α-cristobalite SiO2(101) with 4.9 single silanols per nm², band of the Hf-O stretch of OH bonded to Hf (mixed with the bend of OH bonded to Hf; the lower in wavenumber of 2 such; one mode per cell) at the reacting site before the step Hf-O-H* + SiMe3(NMe2) → Hf-O-SiMe3* + HNMe2 (earlier: HfCl4 binds at O-H and loses Cl as HCl, then H2O replaces the grafted group's Cl with OH, releasing HCl (three times)), 1.6 nm² cell / r2SCAN+rVV10 (remark: not checked against measurements; less sure, as it couples to atoms that were held) / IR intensity per cell with the field normal to the surface: 0.3 km/mol